[transition-state theory on HSE06-D3(BJ)//r2SCAN+rVV10] amorphous SiO₂ film surface with an areal OH density of 4.1/nm², reaction Ru(chd)(CO)3 → Ru(chd)(CO)2* + CO (Ru(chd)(CO)3 = tricarbonyl(1,3-cyclohexadiene)ruthenium) at a full inhibitor layer of butylphosphonic acid (bound by BuPO3H2 + OH* → PC4H10O3* + H2O; 3.4 per nm²), cell footprint 1.45 nm², gas pressure set to 10 Pa (remark: not checked against measurements; from a constrained structure, not a true saddle; one patch of a glass that a learned potential made; the slab has a lower form; with estimated vibrations): log10 k_fwd (k_fwd in s⁻¹, adsorbed reactant) at 250 °C = -27.9